Compound, Space group, System, Method, Remark, Result
KInSiGeO6, No. 5, -, DFT-LDA, -, CBM effective mass 0.38 mₑ
MgMn2O8, No. 164, -, rVV10, -, V/N 13.8 Å^3/atom
Cd3In2GaAs3S3, No. 8, -, DFT (PBEsol), -, V/N 25.5 Å^3/atom
Zn3AsBrCl2, Pm, -, r2SCAN+rVV10, doubtful: it includes the strain energy of another functional's geometry, enthalpy of mixing ΔH_mix from the Pm end members Zn3AsCl3 and Zn3AsBr3 1.508 meV per atom
RuPtGa2, No. 123, -, DFT (PBEsol), -, "C13 184.0 GPa; C33 269.1 GPa; C44 74.79 GPa; intraband plasma frequency ω_p (isotropic average) 4.804 eV; basal-plane Drude plasma energy ħω_p 4.701 eV; bare c-axis plasma frequency ω_p,c 5.003 eV"
Ga4NP2As, No. 115, -, r2SCAN+rVV10, doubtful: it includes the strain energy of another functional's geometry, ΔE_f -0.37 eV per atom
Sc2InYN4, No. 8, -, PET-OMat-S (machine-learned potential), -, softest optical mode frequency at q = 0 (negative if unstable) 118.1 cm^-1
MgInGaTe4, No. 82, -, TASK, -, calculated band gap E_g 1.97 eV
SrLa2SnO6, No. 148, -, SevenNet-l3i5 (machine-learned potential), -, compression modulus 90 GPa
SrSe3, No. 7, -, DFT (PBEsol), -, V/N 27.3 Å^3/atom
Cs2Au2HfSe3S, P1, -, ωB97X, -, calculated band gap E_g 6.18 eV
ordered Sn0.5Ge0.4Si0.1, No. 44, +2.25% shear strain between [001] and [100], DFT-LDA, -, calculated band gap E_g 0.00 eV
Rb4Na2AsP, P-6m2, -, PBEsol+D3(BJ), doubtful: the gap is so narrow that the bands may be inverted, CBM effective mass 0.10 mₑ
Fe2Si, No. 164, +0.75% shear strain between [0001] and [11-20], DFT (PBEsol), -, softest optical mode frequency at q = 0 (negative if unstable) 223.8 cm^-1
TiTeSe, No. 8, -, rVV10, -, V/N 25.5 Å^3/atom
AgCu, No. 194, -, optB88-vdW, without LO-TO splitting, top zone-centre optical mode 284 cm^-1